Calculated properties

crystal  space group  functional  modulus of elasticity in shear [GPa]  elastic modulus (E) [GPa]
triclinic AgMg8Cd7Te16  P1  r2SCAN  9  25